DFT results

| Formula | Symmetry | Method | Result | observed |
|---|---|---|---|---|
| monoclinic Li₂YScO₄ | P2/c, monoclinic | r2SCAN meta-GGA | ε∞ (r2SCAN) 3.74 | - |
| cubic MgWPt₆ | Fm3̄m, cubic | r2SCAN meta-GGA | G 107 GPa; Young's modulus of elasticity 283 GPa | - |
| MnAl2O4 spinel | Fd-3m | DFT (PBE) | largest local moment 3.87 μ_B; saturation magnetization 0.00 T; lowest energy among non-FM spin configurations, referenced to FM -52 meV per magnetic atom | ordered moment 3.58 μB (spinel, for Mn, 4.2 K, tetrahedral site, inversion 0.042, not corrected for inversion, neutron diffraction) |
| orthorhombic Cs₂ZnSn | Pmma, orthorhombic | r2SCAN meta-GGA | mean atomic volume 54.2 Å3/atom | - |